Q: What does DFT-PBEsol give for Y3MnAl3Ge2 (space group P-62m)?
A: The VRH shear modulus G is 70.21 GPa, the VRH Young's modulus is 168.6 GPa, the C11 is 163.9 GPa, the C12 is 40.99 GPa, the C13 is 65.71 GPa and the C33 is 176.2 GPa.

Q: What does PET-MAD-S 1.6+D3(BJ) (machine-learned potential) give for Mo4Se5Te3 (space group Cm, no. 8)?
A: The VRH shear modulus G is 32.93 GPa, the VRH Young's modulus is 78.43 GPa and the ν (Hill average) is 0.191.

Q: What does PET-OMat-S+D3(BJ) (machine-learned potential) give for Mg4Zn4TeSe7 (space group Pm, no. 6)?
A: The VRH shear modulus G is 18.90 GPa, the VRH Young's modulus is 50.72 GPa, the highest zone-center phonon frequency of the computed cell is 303.1 cm^-1, the formation energy referenced to the Pm phases of MgZnTe2 and MgZnSe2 is -4.764 meV per atom, the ν (Hill average) is 0.342 and the polycrystalline longitudinal sound velocity is 4.265 km s⁻¹.

Q: What does MACE-MPA-0 (machine-learned potential) give for Ga4B2P4SbAs (space group C222, no. 21)?
A: The VRH shear modulus G is 30.29 GPa, the VRH Young's modulus is 79.51 GPa, the highest zone-center phonon frequency of the computed cell is 481.0 cm^-1, the formation energy referenced to the I-4m2 phases of Ga2BP2As and Ga2BP2Sb is 16.10 meV per atom, the ν (Hill average) is 0.313 and the empirically estimated Vickers hardness is 4.573 GPa.

Q: What does PET-OMAD-S (machine-learned potential) give for TaIrRh (space group P6_3/mmc, no. 194)?
A: The VRH shear modulus G is 116.2 GPa, the VRH Young's modulus is 308.1 GPa, the C11 is 486.4 GPa, the C12 is 257.9 GPa, the C13 is 159.3 GPa and the C33 is 532.1 GPa.

Task: estimate the EAM (force field) result for MoNiCu (space group P-6m2, no. 187).
Answer: VRH shear modulus G 44.93 GPa, VRH Young's modulus 120.5 GPa, C11 214.3 GPa, C12 98.99 GPa, C13 63.20 GPa and C33 252.6 GPa

Task: estimate the MACE-MPA-0 (machine-learned potential) result for Sc4SnGeO4 (space group Cmmm, no. 65).
Answer: VRH shear modulus G 26.14 GPa, VRH Young's modulus 68.82 GPa, highest zone-center phonon frequency of the computed cell 655.2 cm^-1, ν (Hill average) 0.316, polycrystalline longitudinal sound velocity 4.748 km s⁻¹ and transverse sound velocity v_t of the polycrystalline aggregate 2.461 km s⁻¹

Task: estimate the DFT-PBEsol result for Na2ScSbSe4 (space group P2/m).
Answer: VRH shear modulus G 26.17 GPa, VRH Young's modulus 65.22 GPa, ν (Hill average) 0.246, polycrystalline longitudinal sound velocity 4.119 km s⁻¹, transverse sound velocity v_t of the polycrystalline aggregate 2.391 km s⁻¹ and Debye temperature (elastic) 274.0 K

Q: What does EAM (force field) give for Fe7PtNi6 (space group P4/mmm, no. 123)?
A: The VRH shear modulus G is 48.14 GPa, the VRH Young's modulus is 129.8 GPa, the C11 is 246.1 GPa, the C12 is 58.59 GPa, the C13 is 133.3 GPa and the C33 is 146.4 GPa.

Task: estimate the DFT-HSE06 result for ScIn2CrO6 (space group R3, no. 146).
Answer: VRH shear modulus G 87.62 GPa, VRH Young's modulus 228.2 GPa, C11 333.9 GPa, C12 160.9 GPa, C13 126.1 GPa and C33 258.5 GPa

Q: What does DFT-HSE06 give for Ba2NH (space group P-3m1, no. 164)?
A: The VRH shear modulus G is 18.48 GPa, the VRH Young's modulus is 46.79 GPa, the C11 is 70.63 GPa, the C12 is 36.87 GPa, the C13 is 6.34 GPa and the C33 is 65.62 GPa.

Task: estimate the PET-MAD-S 1.6 (machine-learned potential) result for Zr3TiV6Ir2 (space group R3m, no. 160).
Answer: VRH shear modulus G 54.06 GPa, VRH Young's modulus 144.2 GPa, highest zone-center phonon frequency of the computed cell 317.4 cm^-1, formation energy referenced to the R-3m phases of Zr2V3Ir and Ti2V3Ir 6.106 meV per atom, ν (Hill average) 0.334 and polycrystalline longitudinal sound velocity 5.026 km s⁻¹